{"compound": "Cl replacing Al at the Σ = 3 (112)[1-10] symmetrical tilt grain boundary in Cu3Au-type Al3Sc", "system": "1.22 solute atoms per nm²", "method": "r²SCAN", "nearest-neighbour Cl–Al spacing (minimum) [Å]": 2.64, "nearest-neighbour Cl–Sc spacing (minimum) [Å]": 2.70, "Bader charge on the chlorine solute [e]": -0.99, "increase in normal expansion over the pure, solute-free grain boundary [Å]": 0.10}